Simulation summary

Formula & Space group & Case & Theory & Result \\
\hline
tetragonal SnTiBa$_{2}$O$_{6}$ & P4/mmm & - & PET-MAD-S 1.6 (machine-learned potential) & volume 13.5 Å³/atom \\
monoclinic Ga$_{8}$As$_{5}$Sb$_{3}$ & Cm & +1.5% uniaxial strain along [001], other dimensions held & PET-OMAD-S (machine-learned potential) & energy relative to the unstrained cell 1.753 meV/atom; uniaxial stress, positive in tension 1.513 GPa \\